crystal  symmetry  system  functional  remark  static relative permittivity
alpha-alane (aluminum hydride)  -  under an applied pressure of 5 GPa  GGA-PBEsol  -  13
AgGaBa₂O₄  #123  -  GGA-PBEsol  -  19
Ca2CdO3  Immm  -  GGA-PBEsol  -  17
magnesium scandium selenide (MgSc₂Se₄)  #111  -  GGA-PBEsol  -  9
Ti2PtNiGe2  R3m  -  GGA-PBEsol  doubtful  27
ScAsO₃  #160  -  r2SCAN+D3(BJ)  -  9
vacancy-ordered double perovskite cesium tellurium chloride  -  -  GGA-PBEsol  -  7
BiSc₂NaO₆  #146  -  GGA-PBEsol  -  15
ScAsS₄  #82  -  GGA-PBEsol  doubtful  14
SnBeNa₂P₂  #156  -  GGA-PBEsol  -  14
RaLi₂SiSe₄  #121  -  GGA-PBEsol  -  9
Al₅GaP₆  #157  uniaxial [11-20] strain of -0.5%  GGA-PBEsol  -  11